Computed values

Calculations on the neutral oxygen self-interstitial (Oᵢ) in SiO₂ (P1̄) (36-atom cell, O-rich) with SevenNet-l3i5 (machine-learned potential) yield a formation energy E_f of 2.15 eV.

Calculations on a neutral vacancy on the fluorine sublattice (VF) in KRb₃H₂F₂ (I4/mmm) (32-atom cell, from the pure elements) with revPBE+D3(BJ) (remark: doubtful: it includes the strain energy of another functional's geometry) yield a formation energy E_f of 6.70 eV.